| Crystal | Symmetry | System | Method | Remark | Formation energy E_f [eV] |
|---|---|---|---|---|---|
| intermetallic BaMg2Bi2 | I4/mmm | V_Ba⁰, 45-atom cell, from the pure elements | PBEsol+D3(BJ) | doubtful: it includes the strain energy of another functional's geometry | 3.80 |
| intermetallic Ni2Cu5Al | Pbam | V_Cu⁰ (site 3 of 3), 32-atom cell, from the pure elements | DFT (PBEsol) | - | 1.36 |
| intermetallic Ta2MnCo | P4/mmm | V_Mn⁰, 32-atom cell, from the pure elements | r2SCAN meta-GGA | - | 1.99 |
| MgLaSn | P31m | neutral Sn interstitial, 27-atom cell, from the pure elements | HSE06 hybrid DFT | doubtful: it includes the strain energy of another functional's geometry | 1.04 |